Calculated properties

Compound	Space group	Functional	Bulk modulus [GPa]
SrMg3Al2	C2/m	r2SCAN meta-GGA	39
Ti2PtAgAl2	P-6m2	r2SCAN meta-GGA	144
CdV$_2$O$_6$ (cadmium metavanadate)	C2/m	r2SCAN meta-GGA	39
Ni$_6$In$_2$C	P4/mmm	r2SCAN meta-GGA	177
Mn$_2$RuAl	F-43m	r2SCAN meta-GGA	147
PbPdSi(P$_2$O$_7$)$_2$	P2$_1$/m	r2SCAN meta-GGA	66
LaCuIn$_2$	I4/mmm	r2SCAN meta-GGA	61
BaVOF$_5$	Pbcm	r2SCAN meta-GGA	33